Calculated properties

- hexagonal ordered W$_{0.5}$Mo$_{0.5}$B$_{4}$ (space group P$\bar{6}$m2, No. 187), (20$\bar{2}$3) surface plane: r²SCAN surface energy 3.28 J/m²
- orthorhombic GeAsSe (space group Pnna, No. 52), carriers: electrons: HSE06 with spin-orbit coupling where it matters, over all directions mean electron mass 0.50 electron masses